First-principles data

Pb₄Hf₃TiO₁₂ [#7]
functional: MPB, on r2SCAN with the gap of HSE06
smallest distance between the centers of two waveguides for 532 nm light: 653 nm

LaGaN₂ [#14]
functional: MPB, on r2SCAN with the gap of HSE06
smallest distance between the centers of two waveguides for 532 nm light: 563 nm

LiCaMgAsTe [#156]
functional: MPB, on r2SCAN with the gap of HSE06
smallest distance between the centers of two waveguides for 532 nm light: 481 nm

cubic ZrOS
functional: MPB, on r2SCAN with the gap of HSE06
smallest distance between the centers of two waveguides for 532 nm light: 552 nm